Computed values

| formula | symmetry | theory | result |
|---|---|---|---|
| LaIrAsO | P4/nmm | r2SCAN | resistivity times mean free path along worst axis 397 ×10⁻¹⁶ Ω m² |
| Na4Cd3PaO8 | R-3m | r2SCAN | mean Bader charge (Na) 0.87 e; mean Bader charge (Cd) 1.26 e; mean Bader charge (Pa) 2.84 e; mean Bader charge (O) -1.26 e |
| C14H14Au2Cl2FeO2 | P-1 | r²SCAN+rVV10 | mean Bader charge (Fe) 0.86 e; mean Bader charge (Au) 0.24 e; mean Bader charge (H) 0.10 e; mean Bader charge (C) 0.05 e; mean Bader charge (O) -1.15 e; mean Bader charge (Cl) -0.57 e |
| Mn2TiS6 | C2/m | r²SCAN+rVV10 shifted to the HSE06 gap | calculated onset above band gap 0.13 eV; onset of direct absorption at 10 per μm 1.41 eV; direct absorption at 589 nm 27 per μm; efficiency of an ideal solar cell 0.5 μm thick by direct absorption 23.9 % |
| Sc6SiBi2 | P-62m | r2SCAN | Curie Weiss temperature 395 K |
| C30H30N2O16Y2 | P-1 | r²SCAN+rVV10 | nearest neighbours (H–O) 0.98 Å; nearest neighbours (H–C) 1.08 Å; nearest neighbours (C–O) 1.25 Å; nearest neighbours (N–C) 1.33 Å; nearest neighbours (C–C) 1.38 Å; nearest neighbours (Y–O) 2.32 Å |
| K3GaO3 | C2/m | r2SCAN | bulk over shear modulus 2.41; longitudinal sound speed 4.66 km/s; transverse sound speed 2.41 km/s; mean sound speed 2.70 km/s; Debye temperature 308 K; minimum lattice thermal conductivity 0.78 W/(m K) |
| SrPd4Ga6 | P-6m2 | r2SCAN | nearest neighbours (Pd–Ga) 2.56 Å; nearest neighbours (Sr–Ga) 3.27 Å |